When a (11-20)-oriented surface of Hf2CSn [R3m] (8.2 Å thick layer) is calculated with PBEsol, the surface energy γ is 2.26 J/m2.

When a (010)-oriented surface of Ca5SrSe6 [C2/m] (18.9 Å thick layer) is calculated with PBEsol, the surface energy γ is 0.89 J/m2.

When a (100)-oriented surface of BeCa2N2 [I4/mmm] (5.3 Å thick layer) is calculated with PET-MAD-S 1.6 (machine-learned potential), the surface energy γ is 1.76 J/m2.

We ran PBEsol on the (100) surface of MnFe2Ni [I4/mmm] (3.5 Å film) and found that its surface energy γ is 2.90 J/m2.

When a (110)-oriented surface of PtZr3N [Cmcm] (12.8 Å thick layer) is calculated with HISS (remark: doubtful: it includes the strain energy of another functional's geometry), the surface energy γ is 2.20 J/m2.

We ran HSE12s on a (110)-oriented surface of Zr3Hf2C2N3 [I4/mmm] (9.2 Å thick layer) (remark: doubtful: it includes the strain energy of another functional's geometry) and found that its surface energy γ is 1.64 J/m2.

We ran vdW-DF3-opt2 on the (110) surface of Sc3Ir2Sn [P4/mmm] (8.8 Å film) (remark: doubtful: it includes the strain energy of another functional's geometry) and found that its surface energy γ is 1.53 J/m2.

We ran BEEF-vdW on a (101)-oriented surface of Co8Mo [I4/mmm] (12.7 Å thick layer) (remark: doubtful: it includes the strain energy of another functional's geometry) and found that its surface energy γ is 2.62 J/m2.

When a (110)-oriented surface of AlScYMg [F-43m] (10.0 Å thick layer) is calculated with PBEsol, the surface energy γ is 1.29 J/m2.

When the (11-20) surface of MoMnGaC [P-3m1] (4.4 Å film) is calculated with HSE12 (remark: doubtful: it includes the strain energy of another functional's geometry), the surface energy γ is 1.96 J/m2.

We ran mBEEF on the (001) surface of IrAsTe [P213] (6.2 Å film) (remark: doubtful: it includes the strain energy of another functional's geometry) and found that its surface energy γ is 1.01 J/m2.

We ran r²SCAN+SOC on a (110)-oriented surface of Ag2YLa [Fm-3m] (13.0 Å thick layer) (remark: doubtful: it includes the strain energy of another functional's geometry) and found that its surface energy γ is 0.92 J/m2.

We ran HSE06 on a (010)-oriented surface of Zn3BeSeTe3 [Cm] (8.3 Å thick layer) and found that its surface energy γ is 0.23 J/m2.

We ran r2SCAN on a (101)-oriented surface of NiPt3Fe2 [P4/mmm] (10.4 Å thick layer) and found that its surface energy γ is 2.07 J/m2.

When the (110) surface of TaNb2Mn3 [P4/mmm] (4.3 Å film) is calculated with AM05 (remark: doubtful: it includes the strain energy of another functional's geometry), the surface energy γ is 3.06 J/m2.

When the (010) surface of LuHOSe [P21/m] (7.8 Å film) is calculated with PBEsol, the surface energy γ is 0.69 J/m2.

We ran SevenNet-0 (machine-learned potential) on a (11-20)-oriented surface of Hf2S3 [R-3] (12.1 Å thick layer) and found that its surface energy γ is 0.65 J/m2.

We ran PBEsol on a (101)-oriented surface of BiCu2Sc2 [P4/mbm] (6.7 Å thick layer) and found that its surface energy γ is 1.30 J/m2.

We ran rev-vdW-DF2 on a (010)-oriented surface of Sn2CdPbTe4 [C2/m] (11.1 Å thick layer) (remark: doubtful: it includes the strain energy of another functional's geometry) and found that its surface energy γ is 0.41 J/m2.

We ran PBEsol on a (0001)-oriented surface of Al2Ga2Co3 [R-3m] (12.8 Å thick layer) and found that its surface energy γ is 1.57 J/m2.

When a (100)-oriented surface of RbCsH2Cl4 [I422] (3.6 Å thick layer) is calculated with LDA (remark: doubtful: it includes the strain energy of another functional's geometry), the surface energy γ is 0.16 J/m2.

When a (010)-oriented surface of PtSi2 [Pnnm] (12.0 Å thick layer) is calculated with r2SCAN, the surface energy γ is 1.45 J/m2.

When a (001)-oriented surface of Pd5Se2 [C2/c] (13.6 Å thick layer) is calculated with mBEEF (remark: doubtful: it includes the strain energy of another functional's geometry), the surface energy γ is 0.63 J/m2.

We ran r2SCAN on a (001)-oriented surface of TaGe [P2_13] (7.6 Å thick layer) and found that its surface energy γ is 2.01 J/m2.